According to r2SCAN+rVV10, Cd3BeTe4 (P-43m) has a lowest zone-center optical phonon frequency of 36 cm^-1, a highest Γ-point phonon frequency including LO–TO splitting of 405 cm^-1 and a Pekar factor 1/ε$_∞$ − 1/ε_0 of 0.0372.
According to r2SCAN+rVV10, Ca2SbCl (R-3m) has a lowest zone-center optical phonon frequency of 65 cm^-1 and a highest Γ-point phonon frequency including LO–TO splitting of 235 cm^-1.
According to r2SCAN+rVV10, trigonal K$_2$GeF$_6$ has a lowest zone-center optical phonon frequency of 93 cm^-1 and a highest Γ-point phonon frequency including LO–TO splitting of 652 cm^-1.